Calculated properties

ordered VTe0.5Se1.5 in P-3m1 / r2SCAN+D3(BJ) (remark: doubtful: the cell and its end members may not have kept one structure) / energy of mixing from VTe2 and VSe2 in the P-3m1 structure: 3.228 meV/atom